formula  case  functional  remark  BE(Mo 3d5/2) relative to the Fermi edge with single-line experimental calibration [eV]  Mo 3d5/2 core-level shift with respect to the substrate line [eV]  initial-state part of BE(Mo 3d5/2) − BE(substrate Mo 3d5/2) [eV]  core-hole screening contribution to the Mo 3d5/2 BE shift relative to the substrate signal [eV]
adsorbate-free Mo(110)  surface Mo atom (bonded to 10 Mo, and to C and In of the adsorbate; level with the adsorbate-free surface's top heavy atom) beside the adsorbed product of the step InMe3 → InMe2* + Me*, coverage 0.89 per nm²  r2SCAN ΔSCF on r2SCAN+rVV10 geometries  its lab check passed, but had no case like this; the product may have lower forms  227.71  -0.19  -0.07  -0.12